First-principles data

[r²SCAN+rVV10] pyridine adsorbed on Si(111), with one Cl on each top Si atom, intact molecule, surface coverage 0.87 nm^-2 (remark: not checked against measurements): adsorption energy (negative if bound) = -0.31 eV
[HSE06-D3//r²SCAN+rVV10] HfCl4/α-cristobalite SiO2(101) with 4.9 Si–H nm⁻², intact molecule, surface coverage 0.61 nm^-2 (remark: not checked against measurements): adsorption energy (negative if bound) = -0.55 eV
[ωB97M-V//r²SCAN+rVV10] aniline adsorbed on amorphous Al2O3 with 7.2 OH per nm², intact molecule, surface coverage 0.90 nm^-2 (remark: not checked against measurements; one small patch, and a learned potential made the glass; the surface is metastable, as it has a lower form): adsorption energy (negative if bound) = -1.54 eV
[RPBE] C2H6 on p(2×2)-O/Ru(0001), 0.25 ML O in hcp hollows, intact molecule, surface coverage 0.99 nm^-2 (remark: not checked against measurements): adsorption energy (negative if bound) = -0.02 eV